| compound | space group | method | B_0 [GPa] |
|---|---|---|---|
| orthorhombic MnPS | Pmn21, orthorhombic | r2SCAN | 62 |